DFT results

Compound & Case & Method & Remark & Result \\
\hline
N dangling bond (backed by two Si) near the interface of Si$_{3}$N$_{4}$ on the polar faces of Al$_{0.25}$Ga$_{0.75}$N & 2.7 Å into the amorphous Si3N4 from interface 1, the metal face, (0001), of Al0.25Ga0.75N against Si3N4, total charge 0, reaction: N• + H2 → N-H + H & r2SCAN + harmonic transition-state theory & one path at one site in one model; the released atom ends up bonded, not free; only H's modes are counted; no tunnelling; not checked against measurements & k$_{H}$/k$_{D}$ for the forward reaction at 125 °C 1.6; k$_{H}$/k$_{D}$ for the forward reaction at 400 °C 1.6; H/D KIE for the reverse step at 125 °C 2.5; H/D KIE for the reverse step at 400 °C 1.9 \\
a regular Si-Si bond near the interface of SiO2 on Si(001) (model 3) & 1.6 Å into the Si from interface 1, total charge 0, reaction: Si-Si + HF → Si-F + H-Si & r2SCAN + harmonic transition-state theory & one path at one site in one model; an end point may not be fully relaxed; only H's modes are counted; no tunnelling; not checked against measurements & k$_{H}$/k$_{D}$ for the forward reaction at 125 °C 4.5; k$_{H}$/k$_{D}$ for the forward reaction at 400 °C 2.7; H/D KIE for the reverse step at 125 °C 2.4; H/D KIE for the reverse step at 400 °C 1.8 \\
O vacancy near the interface of SiO$_{2}$ on Si$_{0.75}$Ge$_{0.25}$(001) strained to Si & 0.9 Å into the Si0.75Ge0.25 from interface 1, total charge 0, reaction: Si-Si + HF → Si-F + H-Si & r2SCAN + harmonic transition-state theory & one path at one site in one model; the reactants have a lower arrangement; only H's modes are counted, with one too many at the saddle; no tunnelling; not checked against measurements & k$_{H}$/k$_{D}$ for the forward reaction at 125 °C 2.0; k$_{H}$/k$_{D}$ for the forward reaction at 400 °C 1.5 \\
an N vacancy near the interface of Si3N4 on the polar faces of GaN & 3.9 Å into the GaN from interface 1, the Ga face, (0001), of GaN against Si3N4, total charge +2, reaction: H in the N vacancy → the vacancy + H on a nearby anion & r2SCAN + harmonic transition-state theory & one path at one site in one model; a higher saddle may be missing; only H's modes are counted; no tunnelling; not checked against measurements & k$_{H}$/k$_{D}$ for the forward reaction at 125 °C 1.3; k$_{H}$/k$_{D}$ for the forward reaction at 400 °C 1.4 \\
O-vacancy defect near the interface of an amorphous Al$_{2}$O$_{3}$ film on amorphous In$_{3}$GaZn$_{2}$O$_{8}$ & 2.1 Å into the amorphous Al2O3 from interface 2, total charge +2, reaction: H in the O vacancy + H on a nearby anion → the vacancy + H2 & r2SCAN + harmonic transition-state theory & one path at one site in one model; the reactants have a lower arrangement; only H's modes are counted; no tunnelling; not checked against measurements & k$_{H}$/k$_{D}$ for the forward reaction at 125 °C 2.2; k$_{H}$/k$_{D}$ for the forward reaction at 400 °C 1.8 \\
host-network oxygen near the interface of a-InGaZnO$_{4}$ covered by a-SiO$_{2}$ (model 2) & 2.3 Å into the amorphous InGaZnO4 from interface 1, total charge +1, reaction: O-H → H on another O, sought towards the channel's middle & r2SCAN + harmonic transition-state theory & one path at one site in one model; only H's modes are counted; no tunnelling; not checked against measurements & k$_{H}$/k$_{D}$ for the forward reaction at 125 °C 3.3; k$_{H}$/k$_{D}$ for the forward reaction at 400 °C 2.1; H/D KIE for the reverse step at 125 °C 3.7; H/D KIE for the reverse step at 400 °C 2.4 \\
a C dangling bond (backed by three C, a C on a Si site of the top layer) near the interface of SiO2 on the polar faces of 4H-SiC (model 4) & 0.9 Å into the 4H-SiC from interface 1, the Si face, (0001), of 4H-SiC against SiO2, total charge 0, reaction: C• + H2S → C-SH + H & r2SCAN + harmonic transition-state theory & one path at one site in one model; the released atom ends up bonded, not free; only H's modes are counted; no tunnelling; not checked against measurements & k$_{H}$/k$_{D}$ for the forward reaction at 125 °C 4.7; k$_{H}$/k$_{D}$ for the forward reaction at 400 °C 2.5; H/D KIE for the reverse step at 125 °C 3.9; H/D KIE for the reverse step at 400 °C 2.2 \\
an O vacancy near the interface of amorphous HfO2 on amorphous InGaZn4O7 & 0.6 Å into the amorphous InGaZn4O7 from interface 1, total charge +2, reaction: H in the O vacancy + H on a nearby anion → the vacancy + H2 & r2SCAN + harmonic transition-state theory & one path at one site in one model; may include a change elsewhere in the stack; only H's modes are counted, with one too many at the saddle; no tunnelling; not checked against measurements & k$_{H}$/k$_{D}$ for the forward reaction at 125 °C 1.8; k$_{H}$/k$_{D}$ for the forward reaction at 400 °C 1.3 \\